With GW (G0W0@PBE), we obtain for 3C-GaP (-1.6% (001) biaxial strain) a calculated band-gap energy of 2.00 eV. As measured, unstrained GaP (F-43m) has a band gap of 2.24 eV (300 K).
Calculations on CaAl2Si2-type BaMg2As2 (P-3m1) with PBE yield a directionally averaged hole effective mass (harmonic mean) of 0.268 m_0.
Calculations on fcc Ca (at 0.5 GPa) with PBEsol yield a lattice parameter a of 5.406 Å, a volumetric mass density of 1.685 g/cm^3, a mean nearest-neighbor separation of 3.823 Å, a minimum first-shell coordination distance d_min of Ca of 3.823 Å, a longest Ca bond length in the first coordination shell of 3.823 Å and a volumetric change of -2.628 %. As measured, Ca (Fm-3m) at ambient pressure has a = 5.58 Å. As measured, Ca (α, Fm-3m) at ambient pressure has a density of 1.55 g/cm³ (300 K).
Calculations on RuMo (P-3m1) with PBEsol yield an average volume per atom of 14.4 Å3/atom.